DFT results

- 2H-carborundum (space group P6_3mc), uniaxial ε_[1-100] = +2.4%, ε⊥ = 0: DFT-PBEsol average nearest-neighbour interatomic distance 1.898 angstrom, minimum distance from C to its nearest neighbors 1.898 angstrom, longest C bond length in the first coordination shell 1.912 angstrom